{"compound": "Al3GaSb4", "space_group": "P-43m, no. 215", "method": "PBEsol", "calculated band gap [eV]": 0.42}
{"compound": "GeSi3(110) surface", "space_group": "Pmma, no. 51", "system": "slab thickness 4.1 Å, H-passivated", "method": "SCAN", "ionization energy [eV]": 5.93}
{"compound": "MnCoP(010) surface", "space_group": "Pnma, no. 62", "system": "film thickness 5.1 Å", "method": "PBEsol", "remark": "doubtful", "density of states within about 0.2 eV of the Fermi level [states/eV per atom]": 0.611, "spin polarisation near the Fermi level [%]": -9.42}
{"compound": "delafossite PdCoO2", "space_group": "R-3m", "system": "(11-20) surface, 7.0 Å film", "method": "PBEsol", "surface energy [J/m2]": 1.76}